{"formula": "H-terminated Si(110) (one H per top Si atom) with 4.8 H per nm² replaced by Br", "case": "1.25 nm² surface cell", "xc": "r²SCAN+rVV10", "remark": "from a provisional projection", "mean ICOHP in the starting surface of the silicon–silicon back bonds that remain intact, surface Si subsequently bonded to 1 added Br [eV]": -5.56, "ICOHP_avg,after of retained Si–Si back bonds for surface Si coordinated by 1 added Br [eV]": -5.59}
{"formula": "initially bare CoSi2(111), ending in a Si-Co-Si trilayer, after adsorbing 16.4 H per nm²", "case": "1.10 nm² surface cell", "xc": "r²SCAN+rVV10", "remark": "from a provisional projection", "pre-modification mean ICOHP of the back bonds to Si that survive, at surface Co that becomes bonded to 1 added H [eV]": -2.06, "average Co-Si back-bond ICOHP after surface modification (unbroken bonds, surface Co with 1 added H) [eV]": -1.96}
{"formula": "restructured amorphous SiO2 surface bearing OH groups following uptake of 0.7 HF per nm²", "case": "1.45 nm² surface cell", "xc": "r²SCAN+rVV10", "remark": "a rebuilt layer, which a real surface needn't reach; from a provisional projection; one patch of a glass that a learned potential made", "pre-modification mean ICOHP of the back bonds to Si that survive, at surface O that becomes bonded to 1 added H [eV]": -8.69, "average O-Si back-bond ICOHP after surface modification (unbroken bonds, surface O with 1 added H) [eV]": -8.96}
{"formula": "(10-10) face of β-Si3N4, initially adsorbate-free, following HCl uptake of 3.0 molecules/nm²", "case": "1.32 nm² surface cell", "xc": "r²SCAN+rVV10", "remark": "a rebuilt layer, which a real surface needn't reach; from a provisional projection", "pre-modification mean ICOHP of the back bonds to Si that survive, at surface N that becomes bonded to 1 added H [eV]": -10.63, "average N-Si back-bond ICOHP after surface modification (unbroken bonds, surface N with 1 added H) [eV]": -8.54}